Computed values

Crystal, Space group, Case, Theory, ⟨dNN⟩ [Å], Extent of the slab's atomic coordinates along the surface normal [Å], Shortest interatomic distance d_min [Å]
MoFe2B4 (molybdenum iron boride), Immm, "(001) slab, film 12.5 angstroms in thickness", GGA-PBEsol, 1.938, 10.82, 1.779